revTPSS predicts that rhombohedral Li₂RuBr₆ (space group #148) has a maximum site-projected spin moment of 1.392 Bohr magnetons.